| crystal | system | functional | remark | result |
|---|---|---|---|---|
| amorphous In-Ga-Zn oxide (In:Ga:Zn = 1:2:1) | O atom (bonded to 2 Ga and 1 Zn; 3.14 Å from the defect) at an O vacancy (charge 0; the missing O was bonded to 3 Ga; nearest metals Ga at 1.5 Å, Ga at 1.7 Å, Ga at 2.6 Å, Ga at 3.4 Å and Zn at 3.4 Å) | HSE06 on r2SCAN geometries | such values missed their lab check; a learned potential made the glass | electric quadrupole coupling constant C_Q of the O-17 nucleus -4.87 MHz |
| gas-phase reaction Al(CH3CH(CH2)CH3)2(Me-amd) → Al(CH3NC(CH2)NCH3)(CH3CH(CH2)CH3) + CH3CH(CH3)CH3 | Me-amd: N,N'-dimethylacetamidinate | transition-state theory on ωB97M-V//PBE0-D3(BJ) with Lindemann falloff | this method missed its lab check on main-group rates | log10 of the pressure-dependent rate constant in s⁻¹ at 300 °C and 100 Pa of N2 -11.4 |
| SnO2 (rutile, P4₂/mnm, clean (110) surface) | reaction Sn(CH3COO)* + CH3COOH(g) → Sn(CH3COO)2* + H* (on O) at a top Sn atom (originally bonded to 5 O), surface area of 1.29 nm² per cell | r2SCAN+rVV10 | not checked against measurements; a state may be metastable; sensitive to the slab's thickness | reaction energy of the ligand's uptake -0.98 eV |
| SrTiO3/BaTiO3 superlattice (perovskite structure, (001) orientation) | 3 and 1 cation planes in turn, stress-free, space group Pc, pseudocubic axes a ≤ b | DFT-LDA | not checked against measurements; its symmetry isn't settled; omits the quantum motion that keeps real SrTiO3 non-polar | mean Ti polar displacement along the a axis 0.038 angstrom; average Ti polar off-centering along b 0.038 angstrom; site-averaged Ti polar displacement δ_c 0.028 angstrom |
| otherwise clean Si(001)-2×1 under +3.0% in-plane strain | reaction GeH3* → GeH2* + H* (decomposition of an adsorbed fragment; the group's H moves to a surface Si atom that is two bonds from its site, and its Ge atom bonds to a surface Si atom that is bonded to its site) at the two atoms of one dimer (Si-GeH3 and Si-H), A = 2.51 nm² per surface cell | HSE06-D3(BJ)//r2SCAN+rVV10 | r2SCAN+rVV10 missed its lab check on barriers; a bare dimer is flat rather than buckled in some state; on this stretched face a flat dimer may be lower; the path was followed in a higher electronic state | forward reaction barrier, E_a,fwd 0.67 eV; reverse barrier height E_b,rev 0.89 eV |
| bulk SiGe (F-43m) in which 3.7% of the germanium sites are occupied by gallium (impurity density 8.7×10²⁰ cm⁻³) | chemically ordered alloy, periodic neutral impurities, r2SCAN lattice of the undoped host, spin-orbit coupling neglected | TASK on r2SCAN geometries | not checked against measurements | M_rms·V_cell for dopant scattering of holes (q = 0.65 Å⁻¹, states 0.43 eV from E_v) 41 eV Å³ |
| gaseous CuH(vtms) | name: hydrido(vinyltrimethylsilane)copper | binary-encounter-Bethe (BEB) theory on Hartree-Fock orbitals with an ωB97M-V threshold | not checked against measurements; its ionization threshold is unsure; Hartree-Fock's electronic state may differ from DFT's | peak total electron-impact ionisation cross-section 18.5 Å²; electron ionization (EI) cross-section peak energy 82 eV |
| clean W(110) surface versus an a-SiO2 surface with 4.1 OH groups per nm² | initial uptake of Hf(NO3)4 with no inhibitor, precursor partial pressure 10 Pa | transition-state theory on optB88-vdW//r2SCAN+rVV10 (no better than guessing on published processes) | r2SCAN+rVV10 missed its lab check on sticking probabilities; first steps on ideal surfaces, not a film's selectivity; one patch of a glass that a learned potential made; the limits are for a further step that takes 1 s or no time; the slab has a lower form; this approach missed its lab check on selectivity; uptake on W(110) may be too high | lower limit of log_10[R_uptake(W(110))/R_uptake(SiO2)] at 150 °C 0.0; upper limit of the common logarithm of the uptake rate on W(110) divided by that on SiO2, 150 °C 1.5 |